We ran DFT (LDA) on MgCN2 (space group P6_3/mmc, #194) and found that its calculated E_g is 3.54 eV.
We ran GW (G₀W₀@PBEsol) on anatase-type SnO2 (space group I41/amd) and found that its calculated E_g is 3.43 eV. Measurements on SnO2 (rutile, P42/mnm) find a band gap of 3.7 eV.
When Sc4AsN3 (space group Pm-3m, #221) is calculated with revTPSS, the calculated E_g is 0.00 eV.
When ScRh3 (space group Pm-3m) (on the lattice of TaRh3) is calculated with BEEF-vdW, the calculated E_g is 0.00 eV.
When VAu3SSe3 (space group R3m, #160) (cell parameters taken from Ag3VSSe3) is calculated with DD-r2SCANH, the calculated E_g is 1.08 eV.
When Al3AgFe2 (space group P4/mmm, #123) is calculated with N12, the calculated E_g is 0.00 eV.
We ran BLYP on ScZn3 (space group P63/mmc) and found that its calculated E_g is 0.00 eV.
We ran DFT (r2SCAN) on Al6P5As (space group Pmm2, #25) (cell parameters taken from Ga6P5As) and found that its calculated E_g is 1.66 eV.
We ran HSE12 on Sc3S2 (space group R-3m, #166) and found that its calculated E_g is 0.00 eV.
We ran DD-r2SCANH on Li2KRbSe2 (space group P4mm, #99) and found that its calculated E_g is 4.35 eV.
We ran hybrid DFT (HSE06) on CsCuCdTe2 (space group Cmme) and found that its calculated E_g is 2.74 eV.
When CuHf (space group Pmma, #51) is calculated with HSE03+SOC, the calculated E_g is 0.00 eV.